DFT results

rVV10 run on trigonal Zr5S2Se6Te2 (P3m1) finished: B0 = 34 GPa